Calculated properties

fluorinated wurtzite ZnO(10-10), with 11.9 F per nm², ligand transfer F* + AlCl3 → Cl* + AlFCl2, which hands Cl to a top Zn atom (originally bonded to 4 F and 1 O), 1.34 nm² cell
functional: ωB97M-V//r²SCAN+rVV10
remark: not checked against measurements; a ligand has nearly transferred in the adsorbed state; the surface is metastable, as it has a lower form
adsorption energy before reaction (negative if bound): -2.16 eV

amorphous HfO2 with 6.7×10¹⁴ F atoms/cm², ligand transfer F* + Al(C2H5)3 → C2H5* + AlF(C2H5)2, which hands C2H5 to a top Hf atom (originally bonded to 5 F and 1 O), 1.19 nm² cell
functional: ωB97M-V//r²SCAN+rVV10
remark: not checked against measurements; one patch of a glass that a learned potential made; the surface is metastable, as it has a lower form
adsorption energy before reaction (negative if bound): -1.56 eV
reaction energy from the separated reactants to the separated products: 0.12 eV
reaction energy from the separated reactants to the adsorbed products, before desorption: -1.84 eV
product desorption energy: 1.96 eV

Si(111) with every top Si atom bearing a single H, etch step (*Si)3SiH + H2(g) → (*Si)2SiH2 + *SiH (H2 breaking the Si-Si back bond), 1.15 nm² cell
functional: RPBE//r²SCAN+rVV10
remark: not checked against measurements
adsorption energy before reaction (negative if bound): -0.01 eV
product energy with respect to the separated reactants: 1.10 eV

H-covered Ge(110) with one adatom bound to each topmost Ge, etch step (*Ge)(*GeH)2GeH + H2O(g) → (*Ge)(*GeH)GeH(OH) + *GeH2 (H2O breaking the Ge-Ge chain bond), 1.36 nm² cell
functional: r²SCAN+rVV10
remark: not checked against measurements
reactant adsorption energy (negative if bound): -0.15 eV
energy of reaction (infinitely separated reactants to product): 0.94 eV

β-Si3N4(0001) slab capped with 6.0 NH2/nm² and 6.0 NH/nm², etch step (*N)2GeF2 + HCl(g) → (*N)GeClF2 + *NH (HCl breaking the Ge-N back bond; once the site has reacted with 1 HF; Ge in place of the reacting Si atom; the site also has a dative bond to *NH2), 1.50 nm² cell
functional: HSE06-D3(BJ)//r²SCAN+rVV10
remark: not checked against measurements; a lower adsorbed state, with the proton already passed, may exist; a proton is already shared or passed in the adsorbed state
reactant adsorption energy (negative if bound): -0.56 eV

GaN(0001) with H background coverage around the reaction site, reaction GaCl(g) + NH2* → NH(GaHCl)* (insertion in a surface bond) at a surface Ga atom, H on three top atoms in four, a neighbouring Ga bears H, 1.05 nm² cell
functional: r²SCAN+rVV10
remark: not checked against measurements; the surface rearranged as it relaxed
adsorption energy before reaction (negative if bound): -2.19 eV
E_rxn (product vs. separated reactants): -1.02 eV

Cu(111) clean surface, reaction B2H6 → H* + B2H5* (dissociative adsorption), 0.88 nm² cell
functional: r²SCAN+rVV10
remark: not checked against measurements
adsorption energy before reaction (negative if bound): -0.27 eV
E_rxn (product vs. separated reactants): -0.59 eV
reaction energy for the lowest-energy site found, from separated reactants to product: -0.64 eV

clean Ge(001)-2×1, reaction AsH3(g) → AsH2* + H* (dissociative adsorption; AsH2 goes to the Ga atom and H to the Ge atom) at the two atoms of one dimer (bare Ge and bare Ga), 2.56 nm² cell
functional: rev-vdW-DF2//r²SCAN+rVV10
remark: not checked against measurements; the adsorbed state is at another site
adsorption energy before reaction (negative if bound): -0.57 eV

hydroxylated MgO(111), with 13.1 bridging OH per nm², reaction O-H* + SiMe3(NMe2) → O-SiMe3* + HNMe2 (first ligand exchange), 0.91 nm² cell
functional: r²SCAN+rVV10
remark: not checked against measurements
adsorption energy before reaction (negative if bound): -0.61 eV

(2×1) phase of H-covered Si(001), reaction SiHCl3(g) + H* → SiHCl2* + HCl(g) (exchange with a surface group; the two bonds swap partners) at a surface Ge atom next to Si, 2.36 nm² cell
functional: RPBE//r²SCAN+rVV10
remark: not checked against measurements
adsorption energy before reaction (negative if bound): 0.24 eV
reaction energy from separated reactants to separated products: 0.80 eV
reaction energy from separated reactants to adsorbed products, before desorption: 1.14 eV
desorption energy of the gaseous product: -0.34 eV

amorphous Al2O3 with an OH coverage of 7.2 nm⁻², etch step HF(g) → F (on 1 Al) + H (on 1 O) (HF splitting its H-F bond, starting over Al and O), 1.11 nm² cell
functional: ωB97M-V//r²SCAN+rVV10
remark: not checked against measurements; one patch of a glass that a learned potential made; the surface is metastable, as it has a lower form
adsorption energy before reaction (negative if bound): -0.90 eV
product energy with respect to the separated reactants: -1.01 eV
ΔE_rxn for the same dissociation from isolated reactants to the lowest-energy product located (not necessarily the bonding shown in the equation): -1.29 eV

low-cristobalite SiO2(101) with 4.9 single silanol groups per square nanometre, reaction O-H* + Si(nPr)Cl3 → O-Si(nPr)Cl2* + HCl (first ligand exchange), 1.63 nm² cell
functional: HSE06-D3(BJ)//r²SCAN+rVV10
remark: not checked against measurements
adsorption energy before reaction (negative if bound): -0.71 eV
reaction energy from separated reactants to separated products: -0.56 eV
energy of reaction from isolated reactants to isolated products, at the best site identified: -0.73 eV
reaction energy from separated reactants to adsorbed products, before desorption: -1.07 eV
desorption energy of the gaseous product: 0.52 eV

F-covered bixbyite In2O3(111) with 3.4 F atoms per nm², ligand transfer F* + Si(CH3)3(NMe2) → NMe2* + SiF(CH3)3, which hands NMe2 to a top In atom (originally bonded to 3 O and 3 F), 1.78 nm² cell
functional: rev-vdW-DF2//r²SCAN+rVV10
remark: not checked against measurements
adsorption energy before reaction (negative if bound): -0.82 eV
reaction energy from the separated reactants to the adsorbed products, before desorption: 0.42 eV
ΔE_rxn (separated reactants → separated products, lowest-energy surface configuration found): -0.31 eV

clean Rh(111) surface, etch step HF(g) → F (on 3 Rh) + H (on 3 Rh) (HF breaking its H-F bond), 0.99 nm² cell
functional: r²SCAN+rVV10
remark: not checked against measurements; r2SCAN+rVV10's magnetism here may be an artefact
adsorption energy before reaction (negative if bound): -0.28 eV
product energy with respect to the separated reactants: -0.63 eV

H-terminated AlN(0001)-(2×2) with N adatoms, reaction AlCl3(g) + H* → AlCl2* + HCl(g) (exchange with a surface group; the molecule's Cl atom bonds to the surface group's H atom, and the rest of the molecule stays on the surface) at a surface N adatom, 1.00 nm² cell
functional: RPBE//r²SCAN+rVV10
remark: not checked against measurements
adsorption energy before reaction (negative if bound): -0.86 eV
reaction energy from separated reactants to separated products: 0.56 eV

otherwise H-terminated 4H-SiC(0001) with bilayer steps, reaction GeH4(g) → GeH3* + H* (dissociative adsorption; GeH3 goes to the C atom and H to the Si atom) at an atom of a step's edge and the lower terrace's nearest (bare C and bare Si), 2.62 nm² cell
functional: HSE06-D3(BJ)//r²SCAN+rVV10
remark: not checked against measurements
adsorption energy before reaction (negative if bound): -0.34 eV
E_rxn (product vs. separated reactants): -3.49 eV

adsorbate-free RuAl(110), etch step HF(g) → F (on 1 Al) + H (on 1 Al and 2 Ru) (HF breaking its H-F bond), 1.00 nm² cell
functional: rev-vdW-DF2//r²SCAN+rVV10
remark: not checked against measurements; its electronic state is in doubt; r2SCAN+rVV10's magnetism here may be an artefact
adsorption energy before reaction (negative if bound): -0.25 eV
product energy with respect to the separated reactants: -1.50 eV

clean, fully strained Si0.75Ge0.25(001)-2×1, lattice-matched in plane to Si (strain −1.0%), reaction PH3(g) → PH2* + H* (dissociative adsorption) at the two atoms of one dimer (bare Ge and bare Ge), 2.36 nm² cell
functional: rev-vdW-DF2//r²SCAN+rVV10
remark: not checked against measurements; one random arrangement of the alloy; the adsorbed state is at another site
adsorption energy before reaction (negative if bound): -1.10 eV

bare anatase TiO2(101), ligand transfer O* + SOCl2 → O-SOCl* + Cl*, which hands Cl to a top Ti atom (originally bonded to 5 O), 1.55 nm² cell
functional: RPBE//r²SCAN+rVV10
remark: not checked against measurements
adsorption energy before reaction (negative if bound): 0.09 eV
product energy with respect to the separated reactants: -0.07 eV
energy of reaction at the most stable site found, referenced to the separated reactants: -0.39 eV

Ru(0001), with a quarter layer of O in hcp hollows (2×2), reaction TiCl4 → TiCl3* + Cl* (dissociative adsorption), 1.01 nm² cell
functional: rev-vdW-DF2//r²SCAN+rVV10
remark: not checked against measurements
adsorption energy before reaction (negative if bound): -2.35 eV
E_rxn (product vs. separated reactants): -2.16 eV
reaction energy for the lowest-energy site found, from separated reactants to product: -2.45 eV

fluorinated β-Ga2O3(010) with 11.6×10¹⁴ F/cm², ligand transfer F* + TiCl4 → Cl* + TiFCl3, which hands Cl to a top Ga atom (originally bonded to 3 F and 2 O; already with 1 Cl in place of as many F), 1.37 nm² cell
functional: ωB97M-V//r²SCAN+rVV10
remark: not checked against measurements; the surface is metastable, as it has a lower form
adsorption energy before reaction (negative if bound): -1.25 eV
reaction energy from the separated reactants to the adsorbed products, before desorption: -1.45 eV

H-covered diamond(111), reaction CH3(g) + H* → CH4(g) (abstraction by a radical) at a surface C atom, 0.88 nm² cell
functional: RPBE//r²SCAN+rVV10
remark: not checked against measurements
adsorption energy before reaction (negative if bound): 0.05 eV
reaction energy from separated reactants to separated products: -0.44 eV
reaction energy from separated reactants to adsorbed products, before desorption: -0.37 eV
desorption energy of the gaseous product: -0.07 eV

(111) face of germanium capped with hydrogen atoms, reaction Cl(g) + H* → HCl(g) (abstraction by a radical) at a surface Ge atom, 1.25 nm² cell
functional: RPBE//r²SCAN+rVV10
remark: not checked against measurements
adsorption energy before reaction (negative if bound): -1.43 eV
reaction energy from separated reactants to separated products: -1.84 eV
reaction energy from separated reactants to adsorbed products, before desorption: -1.86 eV
desorption energy of the gaseous product: 0.02 eV

pristine amorphous InGaZnO4, reaction H2S → SH* + H* (dissociative adsorption), 1.16 nm² cell
functional: RPBE//r²SCAN+rVV10
remark: not checked against measurements; one patch of a glass that a learned potential made
reactant adsorption energy (negative if bound): -0.48 eV
energy change on forming the product from the separated reactants: -1.43 eV
reaction energy (from the separated reactants to the product, at the best site found): -1.58 eV

fluorine-terminated m-ZrO2(-111) with a F surface density of 18.0 nm⁻², ligand transfer F* + AlCl(CH3)2 → CH3* + AlFCl(CH3), which hands CH3 to a top Zr atom (originally bonded to 5 F and 3 O), 1.33 nm² cell
functional: r²SCAN+rVV10
remark: not checked against measurements; the starting site has a lower form; the surface is metastable, as it has a lower form
adsorption energy before reaction (negative if bound): -1.45 eV
reaction energy from the separated reactants to the separated products: 0.37 eV
reaction energy from the separated reactants to the adsorbed products, before desorption: -1.18 eV
product desorption energy: 1.55 eV